| Formula | System | Method | Remark | non-dissociative adsorption energy (negative if bound) [eV] |
|---|---|---|---|---|
| bare TiN(100) slab | butanoic acid adsorbed, slab cell with a surface area of 1.16 nm² | rev-vdW-DF2//r2SCAN+rVV10 | not checked against measurements | -1.14 |
| amorphous HfO2 with 6.7 OH per nm² | tetrakis(tert-butoxo)hafnium adsorbed on a full inhibitor layer of aniline (bound by aniline + OH* → C6H6N* + H2O; 4.2 per nm²), less one molecule per cell,, 1.19 nm² cell | HSE06-D3(BJ)//r2SCAN+rVV10 | not checked against measurements; crowded by its periodic images; one patch of a glass that a learned potential made | -1.20 |
| bare Cu(111) | tetrakis(dimethylamido)hafnium adsorbed on a full inhibitor layer of ethanethiol (bound by EtSH → C2H5S* + ½ H2; 6.1 per nm²), 1.48 nm² cell | optB88-vdW//r2SCAN+rVV10 | not checked against measurements | -0.70 |
| amorphous Si3N4 with 4.3 NH2 and 4.3 NH per nm² | bis(ethylcyclopentadienyl)ruthenium adsorbed on a full inhibitor layer of benzoic acid (bound by PhCOOH + NH2* → C7H5O2* + NH3; 4.3 per nm²), less one molecule per cell,, 1.16 nm² cell | r2SCAN+rVV10 | not checked against measurements; one patch of a glass that a learned potential made; the slab has a lower form | -0.84 |
| bare W(110) | tetraisopropoxohafnium adsorbed, 1.48 nm² cell | r2SCAN+rVV10 | - | -4.01 |
| bare Ru(0001) slab | dichlorobis(cyclopentadienyl)hafnium adsorbed on a full inhibitor layer of aniline (bound by aniline → C6H6N* + ½ H2; 1.9 per nm²), slab cell with a surface area of 1.57 nm² | optB88-vdW//r2SCAN+rVV10 | not checked against measurements | -1.05 |
| amorphous Al2O3 with 7.2 OH per nm² | pyridine adsorbed, 1.11 nm² cell | ωB97M-V//r2SCAN+rVV10 | not checked against measurements; includes a surface proton's move; one patch of a glass that a learned potential made; the slab has a lower form | -1.49 |
| amorphous SiO2 with 4.1 OH per nm² | RuO4 adsorbed on a full inhibitor layer of HCOOH (bound by HCOOH + OH* → CHO2* + H2O; 4.1 per nm²), 1.45 nm² cell | rev-vdW-DF2//r2SCAN+rVV10 | not checked against measurements; one patch of a glass that a learned potential made; the slab has a lower form | -0.49 |